| crystal | symmetry | case | theory | remark | result |
|---|---|---|---|---|---|
| Mg/Hf co-substituted AlN in the layered hexagonal phase, kept flat, with cation-site fractions of 16.7% and 16.7%, respectively | - | clamped to the wurtzite phase's (0001) plane at 0% biaxial strain, one quasi-random Al32Mg8Hf8N48 cell | r2SCAN+rVV10 | not checked against measurements | lattice parameter a 3.236 angstrom; cell length c 4.511 angstrom |
| a (101) superlattice of rutile TiO2 and ZrO2 | - | 1 and 3 cation planes in turn, stress-free, space group Pc, the ideal rutile cell's axes | GGA-PBEsol | not checked against measurements | lattice parameter a 4.791 angstrom; length of lattice vector b 4.802 angstrom; unit-cell dimension c 3.172 angstrom; V per formula unit 36.49 Å³; greatest deviation of any interaxial angle from 90° 0.3 deg |
| rock salt ZnO with Co on 16.7% of the cation sites | - | stress-free, one quasi-random Zn40Co8O48 cell | r2SCAN+rVV10 | not checked against measurements | lattice parameter a 4.251 angstrom |
| rs-GaN with 8.33 cation% Li and 16.7 cation% Ti | - | stress-free, one quasi-random Ga36Ti8Li4N48 cell | r²SCAN | not checked against measurements | lattice parameter a 4.232 angstrom |
| polar orthorhombic (Pca21) Hf0.5Zr0.5O2 with La on 6.25% of the cation sites, Y on 6.25% of the cation sites and compensating vacancies on 3.12% of the O sites | - | stress-free, one quasi-random Hf14Zr14La2Y2O62 cell | HSE | not checked against measurements | lattice parameter a 5.281 angstrom; unit-cell dimension along the b axis 5.102 angstrom; cell length c 5.154 angstrom |
| planar-constrained layered hexagonal phase of AlN with 4.17% of the cations replaced by Si and 4.17% of the anions by C | - | stress-free, one quasi-random Al46Si2C2N46 cell | GGA-PBEsol | not checked against measurements | lattice parameter a 3.296 angstrom; cell length c 4.162 angstrom |
| wurtzite-structure ZnS with 8.33% of its cation sites occupied by Ca | - | stress-free, one quasi-random Zn44Ca4S48 cell | GGA-PBEsol | not checked against measurements | lattice parameter a 3.844 angstrom; cell length c 6.236 angstrom |
| wz-GaN:Zn,Ge with 12.5% Zn and 12.5% Ge as percentages of all cation sites | - | stress-free, one quasi-random Ga36Zn6Ge6N48 cell | r²SCAN | not checked against measurements | lattice parameter a 3.188 angstrom; cell length c 5.194 angstrom |
| 8-formula-unit perovskite SrZrO3 cell containing 2 Na in place of Sr and 1 vacant O site | - | lowest arrangement found, stress-free, space group Pm, pseudocubic axes a ≤ b ≤ c | LDA | not checked against measurements | lattice parameter a 4.020 angstrom; length of lattice vector b 4.041 angstrom; unit-cell dimension c 4.068 angstrom; V per formula unit 66.09 Å³; average inter-octahedral bond angle at the shared anions 153.8 deg; greatest deviation of any interaxial angle from 90° 0.6 deg |
| layered hexagonal (held flat) Al0.75Sc0.25N with C on 2.08% of the anion sites and O on 2.08% of the anion sites | - | stress-free, one quasi-random Al36Sc12CN46O cell | LDA | not checked against measurements | lattice parameter a 3.370 angstrom; cell length c 4.224 angstrom |
| Ca,W-codoped polar orthorhombic HfO2 (Pca2₁) with 3.12% Ca and 3.12% W on the cation sites | - | stress-free, one quasi-random Hf30CaWO64 cell | GGA-PBEsol | not checked against measurements | lattice parameter a 5.233 angstrom; unit-cell dimension along the b axis 5.022 angstrom; cell length c 5.049 angstrom |
| layered hexagonal (held flat) ZnO with In on 12.5% of the cation sites and compensating vacancies on 6.25% of the cation sites | - | stress-free, one quasi-random Zn39In6O48 cell | r2SCAN+rVV10 | not checked against measurements | lattice parameter a 3.440 angstrom; cell length c 4.515 angstrom |
| Li/Ti co-substituted GaN in the layered hexagonal phase, kept flat, with cation-site fractions of 4.17% and 8.33%, respectively | - | stress-free, one quasi-random Ga42Ti4Li2N48 cell | GGA-PBEsol | not checked against measurements | lattice parameter a 3.326 angstrom; cell length c 4.644 angstrom |
| vacancy-compensated Ti-doped zinc-blende Zn0.67Mg0.33O (Ti on 4.17% and vacancies on 4.17% of cation sites) | - | stress-free, one quasi-random Zn28Mg16Ti2O48 cell | GGA-PBEsol | not checked against measurements | lattice parameter a 4.568 angstrom |
| rs-Al0.75Sc0.25N with 4.17 cation% Mg and 4.17 cation% Zr | - | stress-free, one quasi-random Al32Sc12Zr2Mg2N48 cell | r²SCAN | not checked against measurements | lattice parameter a 4.217 angstrom |
| layered hexagonal (held flat) AlN with Mg on 25% of the cation sites and Hf on 25% of the cation sites, with the dopants filling whole columns along c | - | stress-free, Al24Mg12Hf12N48 cell | GGA-PBEsol | not checked against measurements | lattice parameter a 3.460 angstrom; cell length c 4.394 angstrom |
| 180° DW on (11-20) in wurtzite-type Zn0.750Be0.250O | - | the armchair inversion boundary, one random arrangement of 240 sites | r2SCAN+rVV10 | - | a-axis lattice constant of the single-domain state 3.085 angstrom; unit-cell parameter c in the single-domain state 5.000 angstrom |
| orthorhombic Pd3Be intermetallic | Cmcm, #63 | - | GGA-PBEsol | - | lattice parameter a 2.827 angstrom; length of lattice vector b 9.6453 angstrom; cell length c 7.5028 angstrom |
| layered hexagonal (held flat) AlN with Mg on 8.33% of the cation sites and Hf on 8.33% of the cation sites | - | clamped to the wurtzite phase's (0001) plane at +3% biaxial strain, one quasi-random Al40Mg4Hf4N48 cell | r²SCAN | not checked against measurements | lattice parameter a 3.270 angstrom; cell length c 4.335 angstrom |
| layered hexagonal (held flat) AlN with Sr on 12.5% of the cation sites and Zr on 12.5% of the cation sites | - | stress-free, one quasi-random Al36Sr6Zr6N48 cell | r2SCAN+rVV10 | not checked against measurements | lattice parameter a 3.515 angstrom; cell length c 4.308 angstrom |
| wurtzite AlN with Mg on 25% of the cation sites and Zr on 25% of the cation sites, with the dopants confined to every second basal plane | - | stress-free, Al24Mg12Zr12N48 cell | GGA-PBEsol | not checked against measurements | lattice parameter a 3.307 angstrom; cell length c 5.149 angstrom |
| (Si, C)-codoped zb-AlN (Si on 2.08% of cation sites, C on 2.08% of anion sites) | - | stress-free, one quasi-random Al47SiCN47 cell | GGA-PBEsol | not checked against measurements | lattice parameter a 4.377 angstrom |
| rs-AlN with 4.17 cation% Be and 4.17 cation% Ge | - | stress-free, one quasi-random Al44Be2Ge2N48 cell | LDA | not checked against measurements | lattice parameter a 4.011 angstrom |
| zinc-blende-type Al0.75Sc0.25N alloyed with Ca and Si at cation fractions of 4.17% and 4.17%, respectively | - | stress-free, one quasi-random Al32Sc12Si2Ca2N48 cell | r²SCAN | not checked against measurements | lattice parameter a 4.522 angstrom |